compound & symmetry & system & functional & remark & mean phonon-defect scattering rate from the mass change alone (2 THz) [ns⁻¹] & mean phonon-defect scattering rate from the mass change alone (3 THz) [ns⁻¹] & mean phonon-defect scattering rate from the mass change alone (4 THz) [ns⁻¹] & mean phonon-defect scattering rate from the mass change alone (6 THz) [ns⁻¹] & mean phonon-defect scattering rate from the mass change alone (8 THz) [ns⁻¹] & mean phonon-defect scattering rate from the mass change alone (12 THz) [ns⁻¹] \\
\hline
4H-SiC & P63mc & Mo on C's site, 4H polytype, hexagonal (h) C site, neutral, Mo relaxed off the site, like an interstitial beside a vacancy, 1e20 defects/cm³ & r²SCAN + T-matrix and Boltzmann transport & this method missed its lab check & 0.78 & 5.5 & 31 & 360 & 93 & 71 \\